Calculated properties

crystal & system & functional & remark & infrared intensity (per cell, field normal to the surface) [km/mol] \\
\hline
α-cristobalite SiO2(101) with 4.9 single silanols per nm² & band of the Si-O stretch of OH bonded to Si (mixed with the bend of OH bonded to Si; motion of the slab's own bonds; the lower in wavenumber of 2 such; one mode per cell) at the reacting site before the step O-MoOCl3* + H → O-MoOCl2* + HCl (earlier: MoOCl4 binds at O-H and loses Cl as HCl), 1.6 nm² cell & PBEsol & not checked against measurements; less sure, as it couples to atoms that were held & 19 \\